With rev-vdW-DF2//r2SCAN+rVV10, we obtain for the reaction MoO2(acac)2 → MoO2(acac)* + acac* (MoO2(acac)2 = bis(acetylacetonato)dioxomolybdenum) on Pt(111) (clean surface) (surface cell area 1.67 nm²) (remark: r2SCAN+rVV10 missed its lab check on barriers; a lower path may exist; a structure isn't fully relaxed; the saddle covers only part of the step) a ΔE‡ (from the adsorbed state) of 1.45 eV. Calculations on the reaction C4H7O2* + H2 → nPrCOOH + H* at a full inhibitor layer of butanoic acid (bound by nPrCOOH + OH* → C4H7O2* + H2O; 3.4 per nm²) on non-crystalline SiO2 with 4.1 surface OH groups per square nanometer (surface cell area 1.45 nm²) with rev-vdW-DF2//r2SCAN+rVV10 (remark: r2SCAN+rVV10 missed its lab check on layers' densities and losses; a lower path may exist; one patch of a glass that a learned potential made; the saddle covers only part of the step; the slab has a lower form) yield a ΔE‡ (from the adsorbed state) of 1.49 eV and a ΔE_TS (vs. separated reactants) of 1.37 eV. Calculations on the reaction MoO2(acac)2 → MoO2(acac)* + acac* (MoO2(acac)2 = bis(acetylacetonato)dioxomolybdenum) on Ru(0001) (clean surface) (surface cell area 1.57 nm²) with rev-vdW-DF2//r2SCAN+rVV10 (remark: r2SCAN+rVV10 missed its lab check on barriers; a bond of the adsorbed molecule is much longer than in the gas; a higher saddle may lie on the way; an unconfirmed saddle) yield a ΔE‡ (from the adsorbed state) of 0.56 eV. Calculations on the reaction Mo(cht)(CO)2* + H2 → MoH(CO)2(cht·H)* on amorphous HfO2 with 6.7 OH per nm², carrying the product of Mo(cht)(CO)3 → Mo(cht)(CO)2* + CO (1.19 nm² cell) with rev-vdW-DF2//r2SCAN+rVV10 (remark: not checked against measurements; a barrierless path may exist; a lower path may exist; one patch of a glass that a learned potential made; the precursor's own reaction is doubtful; the reference surface relaxed to a lower form; the saddle may be that of another motion; the surface rearranged as it relaxed) yield a ΔE‡ (from the adsorbed state) of 1.66 eV and a ΔE_TS (vs. separated reactants) of 1.57 eV.